Calculations on YSc3Al2N6 (space group P2/m, no. 10) with HSE yield a density of 4.566 g/cm³, a mean distance to the nearest neighbour of 2.192 Å, a lattice constant a of 5.455 Å, a lattice constant b of 3.141 Å, a lattice constant c of 7.679 Å and a β of the conventional cell of 90.08 °.

Calculations on Hf4W (space group I4/m) with r²SCAN yield a density of 14.24 g/cm³, a mean distance to the nearest neighbour of 2.824 Å, a lattice constant a of 7.836 Å, a lattice constant c of 3.410 Å and a mean distance from the Hf site to its 14 nearest neighbours of 3.231 Å.

With r²SCAN, we obtain for WMoIrRu (space group Pmmm) a density of 16.15 g/cm³, a mean distance to the nearest neighbour of 2.744 Å, a lattice constant a of 3.856 Å, a lattice constant b of 3.904 Å, a lattice constant c of 3.913 Å and a mean distance from the Ru site to its 12 nearest neighbours of 2.751 Å.

With r²SCAN, we obtain for TlGaAlP3 (space group P3m1) a density of 4.843 g/cm³, a mean distance to the nearest neighbour of 2.397 Å, a lattice constant a of 3.984 Å, a lattice constant c of 9.830 Å and a mean distance from the Tl site to its 4 nearest neighbours of 2.544 Å.

Calculations on As2OS2 (space group P4/nmm, no. 129) with r²SCAN+D3(BJ) yield a density of 4.598 g/cm³, a mean distance to the nearest neighbour of 2.246 Å, a lattice constant a of 3.574 Å, a lattice constant c of 13.00 Å and a mean distance from the As site to its first shell of neighbours of 2.322 Å.

With r²SCAN, we obtain for Rb6Au2IBr3 (space group C2, no. 5) a density of 4.068 g/cm³, a mean distance to the nearest neighbour of 3.457 Å, a lattice constant a of 8.602 Å, a lattice constant b of 14.92 Å, a lattice constant c of 8.595 Å and a β of the conventional cell of 109.6 °.

With r²SCAN, we obtain for CuScSe2 (space group I-42d) a density of 4.569 g/cm³, a mean distance to the nearest neighbour of 2.474 Å, a lattice constant a of 5.728 Å, a lattice constant c of 11.81 Å and a mean distance from the Sc site to its 4 nearest neighbours of 2.576 Å. As measured, CuScSe2 (trigonal, P-3) has a density of 5.39 g/cm³ (X-ray).

Calculations on Ba2V2Se2OF2 (space group I4/mmm, no. 139) (+1.5% [100] uniaxial strain) with r²SCAN (remark: not the ground state) yield a density of 5.571 g/cm³.

Calculations on CaGa2P2O7 (space group R32) with HSE yield a density of 3.296 g/cm³, a mean distance to the nearest neighbour of 1.727 Å, a lattice constant a of 5.038 Å, a lattice constant c of 24.30 Å and a mean distance from the P site to its 3 nearest neighbours of 1.631 Å.

With r²SCAN, we obtain for RbBeAs (space group P-6m2, no. 187) a density of 3.837 g/cm³, a mean distance to the nearest neighbour of 2.694 Å, a lattice constant a of 3.899 Å, a lattice constant c of 5.569 Å and a mean distance from the Rb site to its 12 nearest neighbours of 3.581 Å.

Calculations on Cu2Ag2In (space group Cm, no. 8) with r²SCAN yield a density of 9.644 g/cm³, a mean distance to the nearest neighbour of 2.653 Å, a lattice constant a of 8.245 Å, a lattice constant b of 4.234 Å, a lattice constant c of 5.709 Å and a β of the conventional cell of 127.7 °.

With r²SCAN, we obtain for In3NO3 (space group R-3m, no. 166) a density of 7.033 g/cm³, a mean distance to the nearest neighbour of 2.124 Å, a lattice constant a of 6.438 Å, a lattice constant c of 16.04 Å and a mean distance from the In site to its first shell of neighbours of 2.192 Å.

Calculations on AgCu2AsTe4 (space group Pmn21) with GGA-PBEsol yield a density of 6.261 g/cm³, a mean distance to the nearest neighbour of 2.558 Å, a lattice constant a of 8.557 Å, a lattice constant b of 7.259 Å, a lattice constant c of 7.005 Å and a mean distance from the Te site to its 4 nearest neighbours of 2.609 Å.

Calculations on InB2P3 (space group P3m1, no. 156) with r²SCAN yield a density of 3.962 g/cm³, a mean distance to the nearest neighbour of 2.051 Å, a lattice constant a of 3.143 Å, a lattice constant c of 11.24 Å and a mean distance from the In site to its 4 nearest neighbours of 3.025 Å.

With GGA-PBEsol, we obtain for HgAl4Sb4S (space group R3m, no. 160) a density of 4.837 g/cm³, a mean distance to the nearest neighbour of 2.579 Å, a lattice constant a of 4.333 Å, a lattice constant c of 52.42 Å and a mean distance from the Al site to its 4 nearest neighbours of 2.632 Å.

Calculations on NiPd (space group R-3m) with r²SCAN yield a density of 10.56 g/cm³, a mean distance to the nearest neighbour of 2.508 Å, a lattice constant a of 2.667 Å, a lattice constant c of 25.27 Å and a mean distance from the Pd site to its 12 nearest neighbours of 2.691 Å.

With HSE, we obtain for CrGaNbVO8 (space group Cm) a density of 4.511 g/cm³, a mean distance to the nearest neighbour of 1.787 Å, a lattice constant a of 8.429 Å, a lattice constant b of 5.661 Å, a lattice constant c of 6.073 Å and a β of the conventional cell of 90.19 °.

Calculations on ordered Mg0.5Cd0.5O (space group Pmmn, no. 59) with r²SCAN yield a density of 6.195 g/cm³, a mean distance to the nearest neighbour of 2.143 Å, a lattice constant a of 3.119 Å, a lattice constant b of 4.513 Å, a lattice constant c of 6.427 Å and a shortest distance from Cd to another atom of 2.262 Å.

Calculations on PdPt2Te3Se3 (space group R3, no. 146) with r²SCAN yield a density of 8.904 g/cm³, a mean distance to the nearest neighbour of 2.608 Å, a lattice constant a of 6.782 Å, a lattice constant c of 15.68 Å, a mean distance from Pd to its 6 nearest neighbours of 2.633 Å and a mean distance from Pt to its 6 nearest neighbours of 2.619 Å.

With r²SCAN, we obtain for Zr3Au2Cd (space group P4/mmm, no. 123) a density of 10.75 g/cm³, a mean distance to the nearest neighbour of 2.998 Å, a lattice constant a of 3.066 Å, a lattice constant c of 12.82 Å and a mean distance from the Cd site to its 12 nearest neighbours of 3.124 Å.

Calculations on ScBiAs2Se4Te2 (space group Cm) with r²SCAN+D3(BJ) yield a density of 5.995 g/cm³, a mean distance to the nearest neighbour of 2.670 Å, a lattice constant a of 19.76 Å, a lattice constant b of 3.937 Å, a lattice constant c of 6.983 Å and a β of the conventional cell of 96.19 °.

Calculations on Ru3Al5 (space group P2/m, no. 10) with r²SCAN yield a density of 5.923 g/cm³, a mean distance to the nearest neighbour of 2.505 Å, a lattice constant a of 6.585 Å, a lattice constant b of 2.900 Å, a lattice constant c of 6.654 Å and a β of the conventional cell of 104.8 °.

Calculations on Ca2PdInN (space group P4/mmm, no. 123) with r²SCAN yield a density of 5.277 g/cm³, a mean distance to the nearest neighbour of 2.453 Å, a lattice constant a of 4.873 Å, a lattice constant c of 4.180 Å and a mean distance from the Pd site to its 2 nearest neighbours of 2.090 Å.

Calculations on BaCa8P6 (space group R-3, no. 148) with GGA-PBEsol yield a density of 2.630 g/cm³, a mean distance to the nearest neighbour of 2.849 Å, a lattice constant a of 8.089 Å, a lattice constant c of 21.52 Å and a mean distance from P to its 7 nearest neighbours of 2.997 Å.